{"compound": "(100)-oriented CdSnZn2Te4 surface", "space_group": "I-4, No. 82", "system": "13.0 Å thick layer", "method": "DFT (r2SCAN)", "remark": "doubtful: the cells may differ in a second way, such as a distortion that only some of them made, so their differences needn't come from the stated change", "computed E_gap [eV]": 0.94}
{"compound": "IrPt7", "space_group": "Fm-3m", "method": "r2SCAN+SOC", "DOS within ~0.4 eV of EF [states/eV per atom]": 1.359}